Calculated properties

crystal  space group  case  method  remark  result
TlFrCl3  #225  -  HSE06  -  E_form -1.4 eV per atom
Sn2Ni3Zr2(11-20) surface  #160  10.9 Å thick film  HSE06  -  vacuum work function 4.1 eV
Rh2Mo(001) surface  #62  16.4 Å thick film  HSE06  doubtful: it includes the strain energy of another functional's geometry  surface formation energy 3.0 J/m2
A15 AuV3  -  -  MS-PBEl  -  mean density of states in a window of roughly ±0.4 eV centred on EF 1.328 states/eV per atom
In3Al2N3As2  Cm  neutral In vacancy (site 2 of 3), 30-atom cell, from the pure elements  HSE06  doubtful: it includes the strain energy of another functional's geometry  energy of formation 4.2 eV
Sn3ZnIr4Sr2  #115  neutral Sn vacancy defect (4-fold site), 30-atom supercell  r²SCAN  -  mean density of states in a window of roughly ±0.4 eV centred on EF 0.487 states/eV per atom
MgZrAg  P4/nmm  (100) surface, 11.5 Å film  HSE06  -  vacuum work function 3.4 eV
AgHfSc(001) surface  #62  12.1 Å thick film  HSE06  doubtful: it includes the strain energy of another functional's geometry  surface formation energy 2.2 J/m2
Ru2IrCuAl4  P4/mmm  Ga substituting for Al, 1 in 16  r2SCAN-L  -  mean density of states in a window of roughly ±0.4 eV centred on EF 0.316 states/eV per atom
Zn3Pd2PtZr3(10-10) surface  #189  18.5 Å thick film  PBEsol  -  vacuum work function 4.0 eV
VTa2O6  #12  -  HSE06  -  E_form -2.8 eV per atom
BeZn2TeSe2  Cm  -  mBEEF  -  electron effective mass m* 0.17 m0
Zr6C2N(110) surface  #136  7.7 Å thick film  HSE06  -  calculated electronic band gap 0.0 eV
ZnCuPdCa  #160  -  HSEsol  -  mean density of states in a window of roughly ±0.4 eV centred on EF 0.337 states/eV per atom
LaCoAs2  I4/mmm  neutral Co vacancy, 32-atom cell  r²SCAN  doubtful: the cells may differ in a second way, such as a distortion that only some of them made, so their differences needn't come from the stated change  mean density of states in a window of roughly ±0.4 eV centred on EF 0.558 states/eV per atom
SnSrS2(100) surface  #31  4.1 Å thick film  HISS  -  calculated direct gap Eg,dir 2.958 eV
Sn2AgGeAs4  #121  -  r²SCAN  -  mean density of states in a window of roughly ±0.4 eV centred on EF 0.337 states/eV per atom
fluorite-type platinum dialuminide  -  Si incorporated on the Pt sublattice, 1 of 8 replaced  HSEsol  -  mean density of states in a window of roughly ±0.4 eV centred on EF 0.284 states/eV per atom
mcbirneyite (copper(II) orthovanadate)  -  (001) surface, 6.1 Å thick film  r²SCAN  -  total magnetic moment per atom 0.2 μB/atom
MnBa3Sb2O9  #164  Bi incorporated on the Sb sublattice, 1 of 4 replaced  HSE06  -  total spin moment ms of the cell 8 μ_B; highest spin moment of any atom 4.527 μ_B
NiRu4Si5  #12  -  r²SCAN  -  minimum nearest-neighbour distance 2.452 Å
ZrTiSe4  P2/m  Ta substituting for Ti, 1 in 4  HSE12s  -  mean density of states in a window of roughly ±0.4 eV centred on EF 0.234 states/eV per atom
Ru2LaGeSi  #107  neutral Ge-on-Si antisite defect, supercell size: 25 atoms, reference: pure elements  HSE06  doubtful: it includes the strain energy of another functional's geometry  energy of formation 0.5 eV
SnPb3Se4  #31  -  HSE06  -  calculated widest band gap in the vicinity of the Fermi level 0.600 eV; calculated E_LUMO − E_HOMO 0.600 eV